* gas-phase dissociative ionization e⁻ + TiF4(PMe3) → TiF4 + PMe3⁺ + 2 e⁻: ωB97M-V//ωB97X-D3(BJ) (remark: not checked against measurements) minimum energy thermochemically required for the reaction at 0 K 8.43 eV
* zirconium thallium carbide MAX phase, r2SCAN-optimized geometry: HSE06 hybrid DFT areal ballistic conductance for transport normal to the (0001) plane 0.136 ×10¹⁵ S/m², areal ballistic conductance for transport normal to the (10-10) plane 0.413 ×10¹⁵ S/m², areal ballistic conductance for transport normal to the (11-20) plane 0.395 ×10¹⁵ S/m², areal ballistic conductance for transport normal to the (10-11) plane 0.407 ×10¹⁵ S/m²
* amorphous InGaZnO4 quenched at 3 K/ps, Ga atom (neighbours O at 1.81, 1.82, 1.83 and 1.87 Å; nearest metal In at 2.97 Å; 3.51 Å from the defect) at interstitial H (charge 0; as H on metal; nearest metals Zn at 1.7 Å, Ga at 2.1 Å, Zn at 2.8 Å, Ga at 3.2 Å and In at 3.4 Å): r2SCAN meta-GGA (remark: a learned potential made the glass; this form is never the stable one in HSE06) s-channel spin population in the atom's projector augmented-wave sphere -0.001 electrons, l = 1 projected spin population in the atom's PAW augmentation sphere 0.001 electrons, d component of the site-projected spin magnetisation (PAW sphere) 0.002 electrons
* MoF4 adsorbate on Mo(321): rev-vdW-DF2 (remark: some starts fell apart, so it may be short-lived) change in zero-point energy upon adsorption 0.05 eV, Bader net charge Q_ads -1.52 e, adsorption-induced work function change at a coverage of one adsorbate per 1.11 nm² 0.28 eV, maximum harmonic vibrational wavenumber of the adsorbate 482 cm⁻¹
* reaction Rh(CH2CHCHCH)(Cp)* → Rh(Cp)* + CH2CHCHCH* on Rh(111): optB88-vdW//rev-vdW-DF2 (remark: this method puts whole depositions too far uphill) energy change of the surface reaction, each species adsorbed on its own 0.01 eV
* GaAs (space group F-43m), Ga on As's site at the Ga core of the 30° Shockley partial, Burgers vector 1/6⟨112⟩, line along ⟨110⟩, glide plane (111), core structure: glide set, with its core atoms paired along the line, one defect per 16.0 Å of line: r2SCAN meta-GGA (remark: this method missed its lab check in Si) segregation energy to the dislocation with EF at VBM + 0.18 eV, sign chosen so that positive means attraction 1.00 eV, segregation energy to the dislocation with EF at VBM + 0.88 eV, sign chosen so that positive means attraction 0.21 eV
* the gas-phase dissociation Ta(NEtMe)⁻ → Ta⁻ + NEtMe: ωB97M-V//ωB97X-D3(BJ) (remark: not checked against measurements; an atom's spin-orbit lowering may be too small) D(0 K) 3.76 eV
* a 5-layer stack of MoS2 in AbA CaC BcB CaC AbA stacking, sites lettered from the bottom, anions in capitals: DFT-LDA (remark: not checked against measurements) separation of the closest atomic planes of layers 1 and 2 (numbered bottom to top) 2.890 Å, separation of the closest atomic planes of layers 2 and 3 (numbered bottom to top) 2.900 Å, separation of the closest atomic planes of layers 3 and 4 (numbered bottom to top) 2.900 Å, separation of the closest atomic planes of layers 4 and 5 (numbered bottom to top) 2.890 Å
* pair of neutral Sc and In atoms in vacuum, lowest-energy state found, μ > 0 for In(δ+) polarity: scalar-relativistic r2SCAN dipole moment with the atoms 2.2 Å apart -2.99 D, dipole moment with the atoms 2.4 Å apart -1.18 D, dipole moment with the atoms 2.6 Å apart -1.16 D
* Mg/Zr co-substituted wurtzite GaN with cation-site fractions of 25% Mg and 25% Zr, fully relaxed, single Ga24Mg12Zr12N48 SQS, single domain: r2SCAN+rVV10 (remark: not checked against measurements) piezoelectric coefficient e33 2.71 C m⁻², piezoelectric coefficient e31 -0.55 C m⁻², piezoelectric coefficient e15 -0.27 C m⁻², e31,f -2.37 C m⁻²
* (2×1)-reconstructed silicon (100) surface with one fluorine atom bonded to each dimer atom, one impact of a neutral 50 eV Ar atom, incident along the normal, on a line that passes 1.31 Å from Si 2.5 Å below the top and 0.63 Å from Si 3.9 Å below the top, slab at 0 K, depths below the host's highest atom, negative above it: r2SCAN molecular dynamics (remark: one trajectory, not a mean) E_kin of the slab at 0.8 fs 0.00 eV, E_kin of the slab at 5 fs 0.00 eV, E_kin of the slab at 9.2 fs 0.00 eV, E_kin of the slab at 13.4 fs 0.06 eV, E_kin of the slab at 17.7 fs 0.26 eV, E_kin of the slab at 21.9 fs 0.49 eV
* pair of neutral P and Se atoms in vacuum, state: lowest found, energy reference: free atoms: scalar-relativistic r2SCAN (remark: not checked against measurements) interaction potential at an internuclear distance of 1.8 Å -2.843 eV, interaction potential at an internuclear distance of 2 Å -3.903 eV